First-principles data

With DFT (PBEsol), we obtain for ordered VTa<sub>0.5</sub>Nb<sub>0.5</sub>O<sub>4</sub> (P-4m2, no. 115) (2/2 superlattice) a mean atomic volume of 12.0 Å³/atom.

Calculations on AlPS2Se2 (P-4) with PET-MAD-S 1.6+D3(BJ) (machine-learned potential) yield a mean atomic volume of 25.8 Å³/atom.

With DFT (r2SCAN), we obtain for Ti2AlN (P63/mmc) a mean atomic volume of 13.1 Å³/atom.

Calculations on SnGeSeS (Cm) (4 + 4 superlattice) with PET-OMAD-S (machine-learned potential) yield a mean atomic volume of 23.4 Å³/atom.

Calculations on Pt<sub>3</sub>As (I4/mmm, no. 139) with PET-OMat-S (machine-learned potential) yield a mean atomic volume of 16.3 Å³/atom.

Calculations on TiVO<sub>4</sub> (Cmmm, no. 65) (1/1 superlattice) with DFT (PBEsol) yield a mean atomic volume of 10.0 Å³/atom.

Calculations on Cd2SiGeN4 (P3m1) (1 + 1 superlattice) with DFT (PBEsol) yield a mean atomic volume of 12.7 Å³/atom.

Calculations on ordered In<sub>0.5</sub>Al<sub>0.5</sub>Sb<sub>0.25</sub>As<sub>0.25</sub>P<sub>0.5</sub> (Pmm2, no. 25) (1/1 superlattice) with DFT (PBEsol) yield a mean atomic volume of 25.4 Å³/atom.

Calculations on ordered Cs<sub>0.5</sub>Rb<sub>0.5</sub>SnBr<sub>3</sub> (P4/mmm, no. 123) (1/1 superlattice) with PET-OMAD-S (machine-learned potential) yield a mean atomic volume of 38.0 Å³/atom.

Calculations on MgCdPbZnTe<sub>4</sub> (Cm, no. 8) (1/1 superlattice) with PET-OMat-S (machine-learned potential) yield a mean atomic volume of 35.9 Å³/atom.

With DFT (PBE), we obtain for AlGaNP (Pm, no. 6) (1/1 superlattice) a mean atomic volume of 15.7 Å³/atom.

Calculations on In<sub>2</sub>GaP<sub>3</sub> (P3m1, no. 156) with GFN1-xTB (tight binding) yield a mean atomic volume of 24.9 Å³/atom.